Simulation summary

According to PET-OMAD-S (machine-learned potential), InBGe (P6₃/mmc) (remark: without LO-TO splitting) has a highest zone-center phonon of 692 cm⁻¹.

At the r2SCAN level, L12 Mg3In (Pm-3m) shows a density of states within about 0.2 eV of the Fermi level of 0.372 states/eV per atom and a mean Fermi velocity of 10.54 10⁵ m/s.

At the PBE+U level, CaNb2V2O11 (R-3m) shows a lattice constant a of 5.653 Å and a lattice constant c of 26.06 Å.

At the PBEsol level, Ag₄Cu₃In₃ (Amm2) shows a volume of 17.1 Å³ per atom.